Computed values

r2SCAN gives YScAg₂ [P4/mmm] an incompressibility of 80 GPa.

r2SCAN shifted to the HSE06 gap gives KGdP₄O₁₂ [C2/c] a direct absorption onset at α = 1 μm⁻¹ of 7.51 eV, a theoretical optical absorption onset relative to E_g of 0.07 eV, a direct absorption onset at α = 10 μm⁻¹ of 9.79 eV, a direct optical absorption coefficient α at λ = 589 nm of 0.00 per μm and a limiting efficiency of a 0.5-micrometre-thick solar cell based on the direct absorption spectrum of 0.0 %.

r2SCAN gives CaYPdAg [F-43m] a first-neighbor distance r(Ca–Ag) of 3.08 Å, a first-neighbor distance r(Ca–Pd) of 3.08 Å and a first-neighbor distance r(Y–Pd) of 3.08 Å.

r2SCAN gives ZrVCo4 [F-43m] a ħω_p (intraband, unscreened) of 2.99 eV, a lowest plasmon energy of 9.62 eV, a negative of the ratio of the real to the imaginary part of the permittivity at 633 nm of 0.18, a solar absorptance α_s (opaque) of 36 %, a visible transmittance T_vis at a film thickness of 10 nm of 18 % and an average interband ε₂ between 800 and 2500 nm of 61.

r2SCAN gives Rb₂PbSnO₄ [Pmn2₁] a first-neighbor distance r(Sn–O) of 1.95 Å, a first-neighbor distance r(Pb–O) of 2.16 Å and a first-neighbor distance r(Rb–O) of 2.79 Å.

r2SCAN+rVV10 predicts that C₁₁H₁₇FN₈O₃ [P-1] has a ⟨V_Bader⟩(C) of 7.1 Å3, a ⟨V_Bader⟩(H) of 4.5 Å3, a ⟨V_Bader⟩(O) of 16.8 Å3, a ⟨V_Bader⟩(N) of 14.7 Å3 and a ⟨V_Bader⟩(F) of 14.2 Å3.

r2SCAN gives Rh₂Pd₄Pt₅ [C2/m] an incompressibility of 224 GPa.

r2SCAN+U predicts that lithium molybdate(IV) [C2/m] has a spacing between the uppermost valence band and the next one of like spin of 0.00 eV.

r2SCAN predicts that Ca(HSeO₃)₂·H₂O [P-1] has a first-neighbor distance r(H–O) of 0.98 Å, a first-neighbor distance r(Se–O) of 1.67 Å and a first-neighbor distance r(Ca–O) of 2.39 Å.

r2SCAN+U predicts that Sr₃LaCo₂O₈ [Cm] has a DOS effective mass m_d* of the conduction band of 3.9 mₑ, an effective density of states in the conduction band at 300 K of 2e+20 per cm³, an E(next same-spin CB) − E(lowest CB) of 0.22 eV, a valence-band hole effective mass of 0.46 mₑ, an effective hole mass for density of states calculations of 1.0 mₑ and an effective valence band density of states (300 K) of 2.5e+19 per cm³.

HSE06 gives LiTl₂InCl₆ [Fm-3m] a theoretical smallest direct gap of 4.44 eV, a theoretical band gap with SOC of 4.36 eV and a theoretical E_g^dir (with SOC) of 4.42 eV.

r2SCAN+U predicts that Co₂Mn₃Cr(PO₄)₆ [P1] has a cobalt 3d occupation number per atom of 7.1, a Co 3d-band center vs. VBM (occupied states) of -3.23 eV, a manganese 3d occupation number per atom of 4.8, a Mn 3d-band center vs. VBM (occupied states) of -4.79 eV, a chromium 3d occupation number per atom of 4.0 and a Cr 3d-band center vs. VBM (occupied states) of -2.46 eV.

r2SCAN shifted to the HSE06 gap gives K₂BaTa₂O₇ [I4/mmm] a direct absorption onset at α = 1 μm⁻¹ of 4.74 eV, a theoretical optical absorption onset relative to E_g of 1.16 eV, a direct absorption onset at α = 10 μm⁻¹ of 4.91 eV, a direct optical absorption coefficient α at λ = 589 nm of 0.00 per μm and a limiting efficiency of a 0.5-micrometre-thick solar cell based on the direct absorption spectrum of 0.0 %.

r2SCAN + spin-orbit coupling gives magnesium indium selenide [P-1] an E_g (r2SCAN+SOC) of 1.43 eV.

r2SCAN predicts that Sc₂RhPtIn₄ [Amm2] has a Sc 3d partial density of states at the Fermi level per eV per Sc atom of 0.87, a Rh 4d partial density of states at the Fermi level per eV per Rh atom of 0.36, a Pt 5d partial density of states at the Fermi level per eV per Pt atom of 0.18, an In 5s partial density of states at the Fermi level per eV per In atom of 0.037 and an In 5p partial density of states at the Fermi level per eV per In atom of 0.36.

r2SCAN predicts that RhPd₅Al₆ [Cmmm] has an ω_p of 6.69 eV, a root-mean-square Fermi velocity of 8.22 ×10⁵ m/s, a product of resistivity and mean free path of 9.39 ×10⁻¹⁶ Ω m², a smallest principal plasma frequency of 6.47 eV, an ω_p,max of 6.92 eV and a resistivity–mean free path product along the best axis of 8.98 ×10⁻¹⁶ Ω m².